reaction Co(iPr-amd)2(g) + 24 H2O(g) → Co(s) + 12 CO2(g) + 4 HCN(g) + 39 H2(g), iPr-amd: N,N'-diisopropylacetamidinate | optB88-vdW//rev-vdW-DF2 (remark: this method missed its lab check, putting depositions too far uphill) | electronic energy change of the reaction, ΔE 19.96 eV | reaction Gibbs energy at 200 °C with all gaseous species at partial pressures of 1 bar -4.55 eV | reaction Gibbs energy at 300 °C with all gaseous species at partial pressures of 1 bar -8.09 eV | reaction Gibbs energy at 400 °C with all gaseous species at partial pressures of 1 bar -11.73 eV
acid-assisted Si–F hydrolysis of Si(OH)$_3$-F in water (acid: H$_3$O⁺), with 6 extra explicit water molecules and 1 M etchant, via an associative route other than the lowest route identified | PBE0-D3(BJ)/SMD//B3LYP-D4 (remark: this method missed its lab check; probably too high, as the hydronium must stay beside the bond) | Gibbs energy of activation at 25 °C taken as the largest increase from the reactants or any preceding minimum 81.8 kJ mol⁻¹
non-crystalline In–Ga–Zn oxide with [In]:[Ga]:[Zn] = 1:3:6, Zn atom (bonded to 5 O at 1.98 to 2.19 Å), quenched structure 5, no defects | HSE06 on r2SCAN geometries (remark: such values missed their lab check; a learned potential made the glass) | ⁶⁷Zn quadrupole coupling C_Q (eQV_zz/h) 9.9 MHz
α-quartz SiO$_2$ (10$\bar{1}$0) slab, vicinal silanol coverage 7.6 nm⁻², etch step (*O)2SiF2 + HF(g) + NH3(g) → (*O)SiF3 + *OH + NH3(g) (HF breaking the Si-O back bond, with NH3 as the proton's relay; once the site has reacted with 1 HF), cell area 1.31 nm² | HSE06-D3(BJ)//r2SCAN+rVV10 with a ωB97M-V cluster correction (remark: not checked against measurements; a proton is already shared or passed in the adsorbed state) | total adsorption energy of the two co-adsorbed reactants (negative for exothermic adsorption) -1.57 eV
Sn at the Ir(111)/TiN(111) coincidence interface with N-terminated TiN, 1 solute per 1.02 nm², 16:13 surface unit cell match, twist angle 13.9°, TiN strain 0.8% and 0.8% | DFT-r2SCAN (remark: this method missed its lab check; an idealized interface, with no sites tried inside the TiN) | ΔW$_{sep}$ per solute atom (Rice-Wang), solute on the Ir fracture surface, negative for embrittlement -1.41 eV | solute-induced change in work of separation, with the solute on the Ir side after fracture -0.22 J m-2
α-Al2O3 [R-3c], Ga on Al's site next to a vacancy of Al, charge 0, spin 3/2, about C1 symmetry, nucleus: O with 4 Al at 1.86 to 2.07 Å, 4.82 Å from the atom with the most spin | DD-PBE0 on HSE06 geometries (remark: a state with opposed spins is lower; the ground state is unsure) | isotropic ¹⁷O HFCC -12.1 MHz | ¹⁷O anisotropic HFCC A$_{aniso}$ (A∥ = A$_{iso}$ + 2A_aniso) -7.62 MHz | nuclear quadrupole coupling constant of ¹⁷O 3.32 MHz | spin-up minus spin-down electron count in the atom's Voronoi cell 0.129 electrons
MgZnSe$_2$ [No. 115], As substituting for Se, ordered compound, μ$_i$ set to the pure elements | DFT-HSE06 (remark: not checked against measurements) | formation energy with the Fermi level at midgap 2.46 eV | preferred defect charge q with the electron chemical potential at mid-gap -1 e | ΔE$_f$(q = +4) with the Fermi energy at the VBM 1.68 eV | ΔE$_f$(q = +3) with the Fermi energy at the VBM 1.75 eV | ΔE$_f$(q = +1) with the Fermi energy at the VBM 2.27 eV | ΔE$_f$(q = 0) with the Fermi energy at the VBM 2.71 eV
amorphous Ga2O3, Ga atom (bonded to 4 O; 3.25 Å from the defect) at an O vacancy (charge +2; the missing O was bonded to 3 Ga; nearest metals Ga at 1.6 Å, Ga at 2.5 Å, Ga at 2.7 Å, Ga at 3.2 Å and Ga at 3.3 Å) | DFT-r2SCAN (remark: such values missed their lab check; a learned potential made the glass) | ⁷¹Ga quadrupolar coupling constant C_Q 11.2 MHz | asymmetry parameter η of the electric field gradient tensor 0.68
aluminum [No. 225], step-edge kink (close-packed B step with triangular microfacets) on the (111) facet, using the kinked (13 15 7) surface without reconstruction, kink separation 9.9 Å, terraces of width 8.2 Å | DFT-PBEsol (remark: the same calculation in r2SCAN+rVV10 missed its lab check; not converged with the slab's thickness or the k-mesh) | kink energy 88 meV | mean thermal kink spacing x$_0$ (independent-kink estimate, 25 °C) 4.6 nm | mean thermal kink spacing x$_0$ (independent-kink estimate, 200 °C) 1.5 nm | mean thermal kink spacing x$_0$ (independent-kink estimate, 400 °C) 0.93 nm
Mo [Im-3m], ordered alloy with Ru on 1 of 16 Mo sites, neutral Mo15Ru cell of symmetry Pm-3m, in tension along [100], other stresses relaxed | RPBE | true tensile stress σ at ε = 1% 3.35 GPa | true tensile stress σ at ε = 2.5% 8.02 GPa | true tensile stress σ at ε = 5% 14.7 GPa | true tensile stress σ at ε = 7.5% 19.7 GPa | true tensile stress σ at ε = 10% 22.9 GPa | true tensile stress σ at ε = 11.2% 23.6 GPa
subsurface P_i in IrSi(011) (Si termination), axes b < a < c, 1.3 P atoms/nm², most stable site up to 2.15 Å deep | rev-vdW-DF2 (remark: a host atom moved far off its site; metastable, as a structure with a displaced host atom lies over 1 eV lower) | maximum relaxation distance of any host atom 1.43 Å | host strain energy E$_{strain}$ 3.48 eV
otherwise H-covered Si(110), band of the Ge-H stretch of GeH bonded to Ge and two Si (one mode per cell) at the reacting site before the step CH3* + H* → CH4(g) (at two bonded surface atoms (Ge-CH3 and Ge-H)), 1.3 nm² cell | DFT-PBEsol | harmonic vibrational wavenumber ν̃ 1994 cm-1
InGaZnO$_4$ (amorphous, surface OH: 6.9 nm⁻²), band of the antisymmetric deformation of CH3 bonded to C (4 modes per cell) at the reacting site before the step O-AlMe(OiPr)* + H2O → O-Al(OH)(OiPr)* + CH4 (earlier: AlMe2(OiPr) monomer binds at O-H and loses Me as CH4), 1.2 nm² surface cell | DFT-PBEsol (remark: not checked against measurements; one small patch, and a learned potential made the glass) | IR intensity per cell with the field normal to the surface 6.5 km/mol
F-terminated m-HfO$_2$($\bar{1}$11) (18.3 F nm⁻²), reaction Hf(OH)3* + F* → Hf vacancy + HfF(OH)3(g) at a top Hf atom (originally bonded to 6 F; already out on the surface, 6.3 Å from its lattice site), rebuilt surface structure, A$_{cell}$ = 1.31 nm² | rev-vdW-DF2//r2SCAN+rVV10 (remark: not checked against measurements; includes a rearrangement of the surface; the surface has many rebuilt forms, and lower ones may exist; the surface is metastable, as it has a lower form) | energy change on desorption of the etch product 2.95 eV
Ge4SeS3 [P-1], Sn on S's site, an ordered alloy, on the 2i site with 3 Ge neighbours at a mean 2.43 Å | r2SCAN+rVV10 (remark: this charge state isn't settled) | nearest-neighbor Sn-Ge distance (charge state +3) 2.70 Å | distance of the Sn atom from the lattice site, charge +3 1.72 Å | nearest-neighbor Sn-Ge distance (charge state +1) 2.68 Å | distance of the Sn atom from the lattice site, charge +1 0.09 Å | nearest-neighbor Sn-Ge distance (charge state 0) 2.66 Å | distance of the Sn atom from the lattice site, charge 0 0.09 Å
C-doped tetragonal (P42/nmc) HfO$_2$ with C on 3.12% of anion sites and charge-compensating O vacancies on 3.12% of O sites, σ = 0, Hf$_{32}$C$_2$O$_{60}$ supercell | r2SCAN+rVV10 (remark: not checked against measurements; the tetragonal cell is distorted, and is tetragonal only on average) | shortest pseudocubic lattice parameter 5.066 Å | intermediate pseudocubic lattice parameter 5.080 Å | longest pseudocubic lattice parameter 5.140 Å
RhCl(CO) adsorbed on Rh(211) with an O precoverage of 15.0 nm⁻², supercell area of 1.07 nm² | rev-vdW-DF2 (remark: the surface itself rearranges; the layer rearranges into a higher form than its reference, and a lower one may exist; the search may have missed a lower arrangement of the layer) | shortest rhodium-rhodium bond from adsorbate to surface 3.05 Å | rhodium–carbon bond length in the adsorbate 1.86 Å | carbon–oxygen bond length in the adsorbate 1.14 Å | rhodium–chlorine bond length in the adsorbate 2.30 Å
a single Ti adatom on Au(111) under 3% of biaxial compression | transition-state theory on RPBE with r2SCAN+rVV10's prefactor (remark: not checked against measurements; the search for paths was incomplete; a lower site may have been missed; the adatom is metastable, as it's lower once it enters or rearranges the surface; only a scale, as the barrier is under 3 kT) | single-path hopping rate in the most favourable direction at 25 °C 1.4e+11 s⁻¹ | single-path hopping rate in the most favourable direction at 100 °C 2.5e+11 s⁻¹ | single-path hopping rate in the most favourable direction at 250 °C 5e+11 s⁻¹ | single-path hopping rate in the most favourable direction at 400 °C 7.3e+11 s⁻¹
aluminum nitride, complex of an Al vacancy and Zr substituting for Al, charge 0, spin 1, about Cs symmetry, nucleus: Al with 4 N at 1.87 to 1.89 Å, 1.87 Å from the atom with the most spin, mean of 2 alike, the lower in isotropic coupling's size of 2 such | DFT-HSE06 (remark: the isotropic part lacks core polarization) | principal ²⁷Al hyperfine coupling of smallest magnitude -13.5 MHz | principal ²⁷Al hyperfine coupling of second-largest magnitude -15.3 MHz | largest-magnitude principal component of A(²⁷Al) -15.4 MHz
interstitial H near the interface of Si$_3$N$_4$ with GaN of either polarity, interface 1: Ga-face GaN(0001)/Si$_3$N$_4$, 3.7 Å into GaN, coordination: 1 N (q = +1), 2 Ga (q = -1) | TASK (remark: one site in one model; a metastable level in HSE06; the H stays a proton, with its electrons on the stack's own atoms; the same calculation in HSE06 missed its lab check) | E$_t$ − E$_v$ (+1/0), GaN 2.97 eV
clean m-HfO$_2$(001), Si atom (in H7NSi3; bonded to 2 H and N, and to O of the surface; one of 2 alike) of reacted trisilylamine (split into H8NSi3 (on Hf and O) and H (on Hf)), adsorbed at a surface density of 0.95 × 10¹⁴ per cm² | r2SCAN ΔSCF on r2SCAN+rVV10 geometries (remark: not checked against measurements; the surface is metastable, as it has a lower form; other products may be lower) | Si 2p3/2 XPS chemical shift vs. the Si atom bonded to 3 H and N in the free SiH$_3$(NSi$_2$H$_6$) molecule -0.21 eV | initial-state Si 2p3/2 CLS vs. Si bonded to 3 H and N in gas-phase SiH$_3$(NSi$_2$H$_6$) 1.09 eV | screening (final-state) component of the Si 2p3/2 XPS shift relative to Si bonded to 3 H and N in free SiH$_3$(NSi$_2$H$_6$) molecules -1.30 eV
platinum dialuminide [No. 225], Ti diffusion by exchange with a vacancy, substitutional on the Al site, paired with an Al vacancy, chemical potentials limited by the elemental phases or spontaneous vacancy formation, competing compounds neglected | RPBE on r2SCAN geometries (remark: the same calculation in r2SCAN missed its lab check; diffusion in real samples may be far faster) | diffusion activation energy at the equilibrium vacancy concentration under Pt-rich conditions 1.75 eV | diffusion activation energy at the equilibrium vacancy concentration under Al-rich conditions 3.07 eV
amorphous oxide of In and Zn in the atomic ratio 1:3, O atom (bonded to 4 Zn; 2.84 Å from the defect) at an O vacancy with one H 2.2 Å away (charge -1; as H on metal; the missing O was bonded to 1 In and 3 Zn; the metals nearest to the vacant site are Zn at 1.6 Å, In at 1.9 Å, Zn at 2.1 Å, Zn at 2.2 Å and Zn at 3.2 Å) | LAK on r2SCAN geometries (remark: such values missed their lab check; a learned potential made the glass; the structure isn't a minimum in HSE06; it may ionize in a larger cell; metals trap two of the electrons, and in HSE06 such forms are almost never as stable as charge +1) | C_Q (e²qQ/h) of ¹⁷O -2.11 MHz
bare (10$\bar{1}$0) β-Si$_3$N$_4$, surface N atom (bonded to 3 Si; 2.0 Å below the adsorbate-free surface's top heavy atom; N-Si 1.75 to 1.77 Å) beside intact adsorbed Hf(NMe2)4, adsorbed at a surface density of 0.76 × 10¹⁴ per cm² | r2SCAN ΔSCF on r2SCAN+rVV10 geometries (remark: its lab check passed, but had no case like this; at best metastable, as a reacted form is lower; a bond of the surface opens) | binding energy E$_b$ of the nitrogen 1s level with respect to the vacuum level of the surface without adsorbates (calibrated to one measured line) 403.29 eV | ΔBE(N 1s) vs. the substrate peak -0.22 eV | initial-state component of the N 1s binding energy shift with respect to the substrate line 0.02 eV | ΔBE_final(N 1s) vs. substrate peak -0.24 eV